Calculated properties

Within r2SCAN+rVV10, the etch step (*Ge)2(*GeCl)SiCl + Cl(g) → (*Ge)2SiCl2 + *GeCl• (Cl• breaking the Si-Ge dimer bond, from the Si side; Ge in place of three of the site's Si neighbours) on Si(100)-(2×1), with one Cl on each dimer atom (1.18 nm² cell) (remark: other bonds change too; without the halogen atom's spin-orbit coupling) is found to have a zero-point correction to the reaction energy (from the separated reactants to the product) of 0.03 eV.
The reaction Br* + H* → HBr(g) (recombinative desorption) at two neighbouring rebonded atoms at a step's foot (Si-Br and Ge-H) on otherwise Cl-terminated Si(001)-(2×1) with rebonded SB steps (A = 4.73 nm² per surface cell) was studied in r2SCAN+rVV10, where its zero-point correction to the reaction energy (to the separated products) equals -0.08 eV.